Calculated properties

Task: estimate the HSE06 on a learned potential's paths result for Se diffusing interstitially in cubic CdZn₃Se₄ [P-43m, cubic] (path: the easiest).
Answer: diffusion energy barrier 0.17 eV

Task: estimate the r2SCAN result for Ni diffusing interstitially in tetragonal ZrSiO₄ [I4₁/amd, tetragonal] (zircon-type, neutral).
Answer: migration energy barrier along the [0 0 1] direction 0.04 eV and upper bound to the energy barrier for migration in three dimensions 2.24 eV

Q: What does HSE06 give for S diffusing interstitially in ZnO (neutral) (remark: this method missed its lab check)?
A: The E_mig for diffusion in three dimensions is 0.82 eV.

Q: What does HSE06 on a learned potential's paths give for migration of the Bi vacancy in tetradymite (Bi₂Te₂S) [R-3m, rhombohedral] (ion charge: 3, path: the easiest)?
A: The diffusion energy barrier is 1.34 eV.

Task: estimate the CCSD(T) embedded in RPA+ result for Mn diffusing interstitially in C (diamond-cubic, +1 charge state).
Answer: E_mig for diffusion in three dimensions 2.25 eV

Task: estimate the RPA+ on HSE06's orbitals result for Cr diffusing interstitially in Si (+1 charge state, unpaired electrons: 5).
Answer: E_mig for diffusion in three dimensions 0.76 eV

Q: What does HSE06 give for diffusion of the Be_In-V_In complex in cubic In₂O₃ [Ia-3, cubic] (bixbyite, -4 charge state) (remark: The guest and the vacancy have formal charges of one sign, so they may repel, and be kept together only by the definition)?
A: The barrier to long-range migration in three dimensions is 1.87 eV and the highest transition state energy for dopant hopping is 1.27 eV.

Q: What does RPA+ on HSE06's orbitals give for diffusion of the Ga_Si-V_Si complex in SiC (4H, -2 charge state, unpaired electrons: 3) (remark: The lowest form has the vacancy as far from the guest as the definition allows, so they may repel, and be kept together only by the definition; At the lowest form or the saddle a carrier is only weakly bound, and spreads over much of the supercell; If the spin changes on the way, to 1 unpaired electrons, the barrier in r2SCAN could be as low as 3.64 eV; If the spin changes on the way, to 1 unpaired electrons, the barrier in HSE06 could be as low as 3.52 eV; The program warned of lost_moment; this method missed its lab check)?
A: The Em in the (0 0 1) plane is 3.85 eV.